Calculated properties

a mean-field microkinetic model on RPBE//rev-vdW-DF2 (worse than guessing on published processes) gives thermal ALD of MoSi2 on Mo/Si-terminated tetragonal MoSi2(110) from Mo((CH3)3CN)2(N(CH3)2)2, then SiH2I2 (doses: 10 Pa for 2 s then 100 Pa for 10 s, with 5 s purges) (remark: this model missed its lab check; growth from the precursor alone may be false; the model has no sink for the precursor's carbon, so any that stays limits growth; some by-products' volatility is assumed; saturation is unsure, as dense layers rebuild the surface; no growth of MoSi2; that may be false, as this functional puts deposition too far uphill) a net Mo growth per cycle (400 °C) of 0.00 atoms/nm² and a net Si growth per cycle (400 °C) of 0.00 atoms/nm².